Compound  Symmetry  Functional  Result
W2MoMnB4  Pmm2, No. 25  r2SCAN  ε2 at 3 eV excluding the intraband (Drude) term 14; ε2 at 5 eV excluding the intraband (Drude) term 14
Y2Ag2Si3  Cmcm, No. 63  r2SCAN  n(Y 4d) per atom summed over filled states 2.2; occupied Y 4d band center relative to the Fermi level -2.83 eV; n(Ag 4d) per atom summed over filled states 9.7; occupied Ag 4d band center relative to the Fermi level -5.98 eV; n(Si 3p) per atom summed over filled states 3.2; occupied Si 3p band center relative to the Fermi level -3.69 eV
beta-BaAlF5  -  HSE06  computed band gap 9.7 eV
Zn4O3S  I-42m, No. 121  r2SCAN  zinc electric field gradient (Vzz) 2.38 ×10²¹ V/m²; asymmetry parameter of the electric field gradient at Zn 0.02; Zn quadrupolar coupling constant CQ (absolute value) 7.01 MHz; highest-frequency Zn NQR line 2.10 MHz; sulfur electric field gradient (Vzz) 0.79 ×10²¹ V/m²; asymmetry parameter of the electric field gradient at S 0.00